Calculated properties

- Pd2Si5GeP4 [P1]: hybrid DFT (HSE06) longest center-to-vertex distance in the Si coordination polyhedron 2.457 Å
- ordered WTe0.25S1.75 [R3m]: r²SCAN+rVV10 atomic volume 19 Å^3/atom
- K2NiF4-type Ca2GeO4 [I4/mmm], +1.5% uniaxial strain parallel to [110]: hybrid DFT (HSE06) calculated direct gap Eg,dir 5.553 eV, strain energy per atom 1.651 meV/atom, uniaxial stress (tension positive) 3.216 GPa
- sphalerite-type CdSe, +1.6% isotropic strain within the (110) plane: bond-order (force field) strain energy per atom 3.834 meV/atom, mean biaxial stress (tension positive) 1.377 GPa
- ordered RbI1.5Br0.5 [C2/m], lattice parameters set to K2I3Br values: hybrid DFT (HSE06) calculated direct gap Eg,dir 3.009 eV
- GeH3Cl [Cmc2_1]: r²SCAN+D3(BJ) atomic volume 16 Å^3/atom
- CaRhIn [Pnma]: r²SCAN+rVV10 formation energy per atom -0.6 eV per atom
- TaAs [P63/mmc]: PET-OMAD-S (machine-learned potential) (remark: doubtful: the cell is unstable against strain in DFT) C11 136.2 GPa, C12 219.3 GPa, C13 35.82 GPa, C33 379.6 GPa, C44 11.58 GPa
- Cs3NbO8 [I-42m]: TASK calculated direct gap Eg,dir 3.974 eV
- InTlCl6 [R-3]: hybrid DFT (HSE06) (remark: doubtful: it includes the strain energy of another functional's geometry) formation energy per atom -0.9 eV per atom
- Mg2CdHgTe4 [I-4], -1.5% isotropic strain within the (001) plane: hybrid DFT (HSE06) lattice strain Δd/d0 of the (001) planes 1.921 %
- PdIn2Br4Cl2 [I4/mmm], -0.5% uniaxial strain along [001]: DFT (r2SCAN) atomic volume 29 Å^3/atom
- CdAg3 [Pm-3m]: DFT (LDA) average DOS within approximately ±0.2 eV of the Fermi level 0.273 states/eV per atom, Fermi velocity averaged over the Fermi surface 12.59 10⁵ m/s
- langasite-type Sr3Al3Si2NbO14: hybrid DFT (HSE06) (remark: doubtful) reciprocal of the direction-averaged inverse hole effective mass 2.677 mₑ
- Pt2NiAgCo8 [P2/m], under uniaxial strain of +2% in the [010] direction, other dimensions fixed: DFT (r2SCAN) average DOS within approximately ±0.4 eV of the Fermi level 0.750 states/eV per atom, spin polarisation in the vicinity of the Fermi level -65.62 %, maximum atom-resolved spin moment 2.135 Bohr magnetons, strain energy per atom 3.605 meV/atom, uniaxial stress (tension positive) 4.619 GPa
- AlPTe2Se2 [P1]: hybrid DFT (HSE06) bulk modulus K 17 GPa